Computed values

compound; system; functional; remark; shortest bond from adsorbate Cl to surface N [Å]; shortest N-H···Cl hydrogen bond length, from surface H to acceptor Cl [Å]; largest-magnitude change in Cl-Cl bond length on adsorption (signed) [Å]
Cl2 adsorbed on AlN(0001), with NH2 on three in four of the top Al atoms and NH3 on the rest; coverage 1.00 per nm², intact; r2SCAN+rVV10; the slab has an unscreened polarization field; 2.27; 2.23; 0.177